Calculated properties

compound & symmetry & method & result \\
\hline
Co8Nb8O48SnSr15 & C2, monoclinic & r²SCAN+U & mass density 6.03 g cm⁻³; energy above the lowest-energy combination of other phases 47 meV/atom \\
Zr2AlN & P63/mmc & r2SCAN & mass density 5.66 g cm⁻³; energy above the lowest-energy combination of other phases 58 meV/atom; cohesive energy per atom 6.14 eV per atom; density of states at the Fermi level 0.37 per eV per atom \\
Ba9In4 & I4/m & r²SCAN+rVV10 & mass density 4.85 g cm⁻³; energy above the lowest-energy combination of other phases 14 meV/atom; cohesive energy per atom 2.76 eV per atom; density of states at the Fermi level 1.23 per eV per atom \\
mullite-type Bi2Ga4O9 & - & r2SCAN & mass density 7.14 g cm⁻³; energy above the lowest-energy combination of other phases -21 meV/atom; cohesive energy per atom 4.61 eV per atom \\